Simulation summary

Compound & Symmetry & Case & Functional & Workfunction [eV] \\
\hline
Na2Ni3Ge5 & Ibam & (011) surface, no spin & r2SCAN+rVV10 & 4.00 \\
trigonal Ta$_{4}$Au$_{2}$C$_{3}$ (0001) & P-3m1, trigonal & - & r2SCAN & 4.40 \\